Calculated properties

When a neutral Si-on-Ru antisite (SiRu) in FeSi-type RuSi (32 atoms/cell) is calculated with GGA-PBEsol (remark: doubtful), the total magnetization of the cell is 0.269 μ_B and the maximum spin magnetic moment on a single atom is 0.028 μ_B.

When K (Im-3m) is calculated with r²SCAN+D3(BJ), the D(E) averaged from about 0.4 eV below to about 0.4 eV above E_F is 0.712 states/eV per atom.